Compound  Symmetry  Case  Method  Result
tetragonal WHfSi  I4mm  -  MACE-MPA-0 (machine-learned potential)  second-order elastic constant C44 63.00 GPa; Poisson's ratio νH in the Hill approximation 0.343; polycrystalline longitudinal elastic wave velocity vl 4.411 km s⁻¹; aggregate shear-wave velocity VS 2.157 km s⁻¹; elastic Debye temperature θD 283.6 K
LiPdIn2  Fm-3m  -  PBEsol  second-order elastic constant C44 59.00 GPa; Poisson's ratio νH in the Hill approximation 0.327; polycrystalline longitudinal elastic wave velocity vl 3.908 km s⁻¹; aggregate shear-wave velocity VS 1.979 km s⁻¹; elastic Debye temperature θD 255.5 K
TiTaRe2  P4mm  -  PET-OMat-S (machine-learned potential)  second-order elastic constant C44 110.9 GPa; Poisson's ratio νH in the Hill approximation 0.309; polycrystalline longitudinal elastic wave velocity vl 4.941 km s⁻¹; aggregate shear-wave velocity VS 2.596 km s⁻¹; elastic Debye temperature θD 343.5 K
hexagonal Nb2WCN2  P-6m2  -  MACE-MPA-0 (machine-learned potential)  second-order elastic constant C44 85.19 GPa; Poisson's ratio νH in the Hill approximation 0.337; polycrystalline longitudinal elastic wave velocity vl 6.508 km s⁻¹; aggregate shear-wave velocity VS 3.228 km s⁻¹; elastic Debye temperature θD 488.9 K
hexagonal NaSnAs  P63mc  -  LDA  second-order elastic constant C44 14.72 GPa; Poisson's ratio νH in the Hill approximation 0.255; polycrystalline longitudinal elastic wave velocity vl 3.534 km s⁻¹; aggregate shear-wave velocity VS 2.028 km s⁻¹; elastic Debye temperature θD 227.0 K
rhombohedral GaBAs2  R3m  (0001) biaxial strain, ε = -1.5%  PBEsol  second-order elastic constant C44 55.32 GPa; strain energy per atom 5.987 meV/atom; average in-plane stress (tensile positive) -3.314 GPa; Poisson's ratio νH in the Hill approximation 0.243; polycrystalline longitudinal elastic wave velocity vl 5.828 km s⁻¹; aggregate shear-wave velocity VS 3.395 km s⁻¹
CsCl-type LiHg  Pm-3m  -  PBEsol  second-order elastic constant C44 32.10 GPa; Poisson's ratio νH in the Hill approximation 0.285; polycrystalline longitudinal elastic wave velocity vl 2.571 km s⁻¹; aggregate shear-wave velocity VS 1.409 km s⁻¹; elastic Debye temperature θD 180.7 K
trigonal CaZn2As2  P-3m1  -  PET-OMAD-S (machine-learned potential)  second-order elastic constant C44 26.88 GPa; Poisson's ratio νH in the Hill approximation 0.262; polycrystalline longitudinal elastic wave velocity vl 4.577 km s⁻¹; aggregate shear-wave velocity VS 2.600 km s⁻¹; elastic Debye temperature θD 315.2 K
cubic Ca3SbCl3  Pm-3m  -  LDA  second-order elastic constant C44 17.36 GPa; Poisson's ratio νH in the Hill approximation 0.235; polycrystalline longitudinal elastic wave velocity vl 4.966 km s⁻¹; aggregate shear-wave velocity VS 2.922 km s⁻¹; elastic Debye temperature θD 317.4 K
rhombohedral AlBNAs  R3m  -  PET-OMat-S (machine-learned potential)  second-order elastic constant C44 67.62 GPa; Poisson's ratio νH in the Hill approximation 0.223; polycrystalline longitudinal elastic wave velocity vl 8.085 km s⁻¹; aggregate shear-wave velocity VS 4.829 km s⁻¹; elastic Debye temperature θD 682.3 K
tetragonal GaCu2  I4/mmm  -  PBEsol  second-order elastic constant C44 74.02 GPa
TiVSi2  P4/mmm  -  PBEsol  second-order elastic constant C44 2.51 GPa; unscreened plasma energy averaged over polarisation directions 3.515 eV; Drude plasma frequency for light polarized in the basal plane 3.385 eV; c-axis unscreened plasma energy 3.762 eV; ⟨ρλ⟩ (orientational average) 12.24 10⁻¹⁶ Ω m²; basal-plane ρλ 12.91 10⁻¹⁶ Ω m²